Computed values

Within PBE+D3(BJ), Al4TeSe2S in P3m1, trigonal is found to have a volume of 25 Å³/atom.

Sr2NbSnO6 in I4/m was studied in PBEsol, where its volume equals 14 Å³/atom.